First-principles data

transition-state theory with Eckart tunneling on PBE0-D3(BJ)//ωB97X-D3(BJ) gives the homogeneous gas reaction in which GeH<sub>2</sub>Cl<sub>2</sub> and AlH<sub>3</sub> swap ligands to yield GeH<sub>3</sub>Cl and AlH<sub>2</sub>Cl (remark: not checked against measurements; overstated, as the saddle lies below the reactants) a log10 of the high-pressure-limit rate constant (cm³ molecule⁻¹ s⁻¹) at 100 °C of -10.7, a log10 of the high-pressure-limit rate constant (cm³ molecule⁻¹ s⁻¹) at 200 °C of -11.2, a log10 of the high-pressure-limit rate constant (cm³ molecule⁻¹ s⁻¹) at 300 °C of -11.5 and a log10 of the high-pressure-limit rate constant (cm³ molecule⁻¹ s⁻¹) at 400 °C of -11.7.
transition-state theory with Eckart tunneling on PW6B95-D3(BJ)//ωB97X-D3(BJ) gives the gas-phase ligand exchange via proton transfer ScBr<sub>3</sub> + CH<sub>3</sub>C(O)OH → Sc(CH<sub>3</sub>C(O)O)Br<sub>2</sub> + HBr (remark: the same calculation in ωB97M-V missed its lab check on rates; in ωB97M-V at 300 °C it's limited by collisions, so only an upper bound; overstated, as the saddle lies below the reactants) a log10 of the high-pressure-limit rate constant (cm³ molecule⁻¹ s⁻¹) at 100 °C of -9.5, a log10 of the high-pressure-limit rate constant (cm³ molecule⁻¹ s⁻¹) at 200 °C of -9.5, a log10 of the high-pressure-limit rate constant (cm³ molecule⁻¹ s⁻¹) at 300 °C of -9.5 and a log10 of the high-pressure-limit rate constant (cm³ molecule⁻¹ s⁻¹) at 400 °C of -9.7.
transition-state theory with Eckart tunneling on PBE0-D3(BJ)//ωB97X-D3(BJ) gives the gas-phase abstraction Sb(N(CH3)2)3 + O → Sb(CH3NCH2)(N(CH3)2)2 + OH (remark: in ωB97M-V at 300 °C it's limited by collisions, so only an upper bound; overstated, as the saddle lies below the reactants; the pair may be trapped as a complex) a log10 of the high-pressure-limit rate constant (cm³ molecule⁻¹ s⁻¹) at 100 °C of -9.2, a log10 of the high-pressure-limit rate constant (cm³ molecule⁻¹ s⁻¹) at 200 °C of -9.2, a log10 of the high-pressure-limit rate constant (cm³ molecule⁻¹ s⁻¹) at 300 °C of -9.2 and a log10 of the high-pressure-limit rate constant (cm³ molecule⁻¹ s⁻¹) at 400 °C of -9.1.
transition-state theory with Eckart tunneling on CCSD(T)//ωB97X-D3(BJ) predicts that the gas-phase conversion of SiBr<sub>3</sub>I to SiBr<sub>2</sub>I<sub>2</sub> via protonolysis by HI with release of HBr (remark: the same calculation in ωB97M-V missed its lab check on rates; its basis overbinds saddles with such heavy atoms, so the barrier is probably too low) has a log10 of the high-pressure-limit rate constant (cm³ molecule⁻¹ s⁻¹) at 100 °C of -37.9, a log10 of the high-pressure-limit rate constant (cm³ molecule⁻¹ s⁻¹) at 200 °C of -32.7, a log10 of the high-pressure-limit rate constant (cm³ molecule⁻¹ s⁻¹) at 300 °C of -29.2 and a log10 of the high-pressure-limit rate constant (cm³ molecule⁻¹ s⁻¹) at 400 °C of -26.7.
transition-state theory with Eckart tunneling on ωB97M-V//ωB97X-D3(BJ) predicts that the gas-phase conversion of GeCl<sub>2</sub>F<sub>2</sub> to GeClF<sub>3</sub> via protonolysis by HF with release of HCl (remark: this method missed its lab check on rates) has a log10 of the high-pressure-limit rate constant (cm³ molecule⁻¹ s⁻¹) at 100 °C of -26.4, a log10 of the high-pressure-limit rate constant (cm³ molecule⁻¹ s⁻¹) at 200 °C of -23.6, a log10 of the high-pressure-limit rate constant (cm³ molecule⁻¹ s⁻¹) at 300 °C of -21.7 and a log10 of the high-pressure-limit rate constant (cm³ molecule⁻¹ s⁻¹) at 400 °C of -20.4.
transition-state theory with Eckart tunneling on ωB97M-V//ωB97X-D3(BJ) predicts that the gas-phase protolysis Ir(MeCp)(cod) + N2H4 → Ir(NH2NH)(cod) + MeCpH (MeCpH: 1-methylcyclopentadiene, cod: 1,5-cyclooctadiene) (remark: this method missed its lab check on rates) has a log10 of the high-pressure-limit rate constant (cm³ molecule⁻¹ s⁻¹) at 100 °C of -34.7, a log10 of the high-pressure-limit rate constant (cm³ molecule⁻¹ s⁻¹) at 200 °C of -30.5, a log10 of the high-pressure-limit rate constant (cm³ molecule⁻¹ s⁻¹) at 300 °C of -27.7 and a log10 of the high-pressure-limit rate constant (cm³ molecule⁻¹ s⁻¹) at 400 °C of -25.8.
transition-state theory with Eckart tunneling on r²SCAN-D4//ωB97X-D3(BJ) gives the gas-phase protolysis Mo(CH2CHCH2)Cp(CO)2 + H2O2 → Mo(OOH)Cp(CO)2 + CH3CHCH2 (remark: the same calculation in ωB97M-V missed its lab check on rates; part of the path wasn't followed, so the barrier may be higher) a log10 of the high-pressure-limit rate constant (cm³ molecule⁻¹ s⁻¹) at 100 °C of -22.8, a log10 of the high-pressure-limit rate constant (cm³ molecule⁻¹ s⁻¹) at 200 °C of -21.0, a log10 of the high-pressure-limit rate constant (cm³ molecule⁻¹ s⁻¹) at 300 °C of -19.8 and a log10 of the high-pressure-limit rate constant (cm³ molecule⁻¹ s⁻¹) at 400 °C of -18.9.
transition-state theory with Eckart tunneling on PW6B95-D3(BJ)//ωB97X-D3(BJ) predicts that the homogeneous gas-phase silylation step NbBr<sub>5</sub> + SiHCl<sub>3</sub> → Nb(SiCl<sub>3</sub>)Br<sub>4</sub> + HBr (remark: not checked against measurements) has a log10 of the high-pressure-limit rate constant (cm³ molecule⁻¹ s⁻¹) at 100 °C of -30.6, a log10 of the high-pressure-limit rate constant (cm³ molecule⁻¹ s⁻¹) at 200 °C of -27.5, a log10 of the high-pressure-limit rate constant (cm³ molecule⁻¹ s⁻¹) at 300 °C of -25.4 and a log10 of the high-pressure-limit rate constant (cm³ molecule⁻¹ s⁻¹) at 400 °C of -24.0.
transition-state theory with Eckart tunneling on ωB97M-V//ωB97X-D3(BJ) gives the gas-phase conversion of Ti(CH<sub>3</sub>)Cl<sub>3</sub> to Ti(CH<sub>3</sub>O)(CH<sub>3</sub>)Cl<sub>2</sub> via protonolysis by CH<sub>3</sub>OH with release of HCl (remark: this method missed its lab check on rates) a log10 of the high-pressure-limit rate constant (cm³ molecule⁻¹ s⁻¹) at 100 °C of -16.7, a log10 of the high-pressure-limit rate constant (cm³ molecule⁻¹ s⁻¹) at 200 °C of -16.2, a log10 of the high-pressure-limit rate constant (cm³ molecule⁻¹ s⁻¹) at 300 °C of -15.8 and a log10 of the high-pressure-limit rate constant (cm³ molecule⁻¹ s⁻¹) at 400 °C of -15.5.
transition-state theory with Eckart tunneling on ωB97M-V//ωB97X-D3(BJ) gives the oxidative addition reaction RhH(PF<sub>3</sub>)<sub>3</sub> + NH<sub>3</sub> → RhH<sub>2</sub>(NH<sub>2</sub>)(PF<sub>3</sub>)<sub>3</sub> in the gas phase (remark: this method missed its lab check on rates; in ωB97M-V at 300 °C it's limited by the product's own Gibbs energy, so only an upper bound; a species has a lower, rearranged form; needs a change of spin, so may be far slower; may be far slower at low pressure; a path in another spin may be far faster; a species is a high-lying triplet, not what would really form) a log10 k (k in cm³ molecule⁻¹ s⁻¹, 100 °C, singlet path, high-pressure limit) of -48.2, a log10 k (k in cm³ molecule⁻¹ s⁻¹, 200 °C, singlet path, high-pressure limit) of -40.4, a log10 k (k in cm³ molecule⁻¹ s⁻¹, 300 °C, singlet path, high-pressure limit) of -35.2 and a log10 k (k in cm³ molecule⁻¹ s⁻¹, 400 °C, singlet path, high-pressure limit) of -31.5.
transition-state theory with Eckart tunneling on PBE0-D3(BJ)//ωB97X-D3(BJ) gives the gas-phase ligand exchange TaI5 + TiCl4 → TaClI4 + TiCl3I (remark: not checked against measurements; overstated, as the saddle lies below the reactants) a log10 of the high-pressure-limit rate constant (cm³ molecule⁻¹ s⁻¹) at 100 °C of -13.2, a log10 of the high-pressure-limit rate constant (cm³ molecule⁻¹ s⁻¹) at 200 °C of -13.8, a log10 of the high-pressure-limit rate constant (cm³ molecule⁻¹ s⁻¹) at 300 °C of -14.1 and a log10 of the high-pressure-limit rate constant (cm³ molecule⁻¹ s⁻¹) at 400 °C of -14.3.
transition-state theory with Eckart tunneling on r²SCAN-D4//ωB97X-D3(BJ) predicts that the gas-phase conversion of Rh(CH<sub>3</sub>O)<sub>2</sub>F<sub>4</sub> to Rh(CH<sub>3</sub>O)<sub>3</sub>F<sub>3</sub> via protonolysis by CH<sub>3</sub>OH with release of HF (remark: the same calculation in ωB97M-V missed its lab check on rates) has a log10 of the high-pressure-limit rate constant (cm³ molecule⁻¹ s⁻¹) at 100 °C of -23.6, a log10 of the high-pressure-limit rate constant (cm³ molecule⁻¹ s⁻¹) at 200 °C of -21.5, a log10 of the high-pressure-limit rate constant (cm³ molecule⁻¹ s⁻¹) at 300 °C of -20.1 and a log10 of the high-pressure-limit rate constant (cm³ molecule⁻¹ s⁻¹) at 400 °C of -19.1.